Simulation summary

| compound | symmetry | system | method | result |
|---|---|---|---|---|
| SrB4Se7 | Pmn21 | - | HSE06 | calculated band gap 3.2 eV |
| Pd4CdSi2 | P42/mnm | (110) surface | r²SCAN | surface energy 1.3 J/m² |
| ThSiO4 | I41/amd | - | HSE06 | calculated band gap 6.9 eV |
| Mg2CdS3 | Fdd2 | - | r²SCAN | volume 23 Å³ per atom |
| BiMg2VO6 | Cmcm | - | HSE06 | net moment 0.0 μB per atom |
| CaCdO2 | R-3m | - | RPA on RPBE's orbitals, for r2SCAN+rVV10's lowest face | surface energy by the RPA 0.80 J/m² |
| Sc2S3 | Fddd | Ca on Sc's site | the study of a defect (r2SCAN, against HSE06's band edges) | defect's formation energy in mid-gap, under the growth that favours it 0.69 eV |
| Cu4Ag3 | I4/mmm | (107) surface | r²SCAN | surface energy 1.2 J/m² |